Calculated properties

Task: estimate the HSE06+D3(BJ) result for Hf4S5Te3 (Pm) (+1.6% strain applied along the [100] axis).
Answer: energy relative to the unstrained cell 2.101 meV/atom and uniaxial stress, positive in tension 1.774 GPa

Q: What does HSE06+D3(BJ) give for HRhO2 (Pmn21)?
A: The volume is 9.1 Å³ per atom.

Q: What does r²SCAN+rVV10 give for Mg3ZnZr4Rh4 (I4mm)?
A: The density of states within about 0.4 eV of the Fermi level is 0.577 states/eV per atom and the energy of mixing from MgZrRh and ZnZrRh in the P4/nmm structure is 2.272 meV/atom.

Q: What does HSE06 give for PbGeTeO6 (P312)?
A: The calculated band gap is 3.45 eV.

Task: estimate the r²SCAN result for AgCu2PSe4 (I-42m) (remark: without LO-TO splitting).
Answer: top optical phonon 364 cm⁻¹

Q: What does GGA-PBEsol give for manganese aluminum (Pm-3m) (+1% isotropic strain within the (111) plane)?
A: The lowest optical phonon at the zone centre (negative if imaginary) is 332.4 cm⁻¹.

Task: estimate the HSE06+BSE result for rubidium hexafluoroantimonate (Fm-3m) (at the lattice parameters of CsSbF6).
Answer: binding energy of the lowest direct exciton 4.775 eV, energy of the lowest bright exciton 4.080 eV and refractive index at 589 nm with excitons 1.323

Task: estimate the SOGGA result for InAl2GaO6 (Cm).
Answer: mean electron mass 0.29 electron masses

Task: estimate the GGA-PBEsol result for KNaHgF6 (P312) (remark: doubtful: differences from other cells or methods may come from unequal k-meshes, smearings or other settings).
Answer: lowest optical phonon at the zone centre (negative if imaginary) 51.29 cm⁻¹

Q: What does rVV10 give for Ta3NbC2Se4 (Cm)?
A: The bulk modulus is 68 GPa.

Task: estimate the mBEEF result for LaAgAu3 (Imm2) (remark: doubtful: the cell and its end members may not have kept one structure).
Answer: energy of mixing from LaAu4 and LaAg4 in the I4/mmm structure -27.90 meV/atom

Task: estimate the LDA result for V2BC (Amm2) (at the lattice parameters of Ti2BC).
Answer: density of states within about 0.2 eV of the Fermi level 0.633 states/eV per atom and mean Fermi velocity 3.359 10⁵ m/s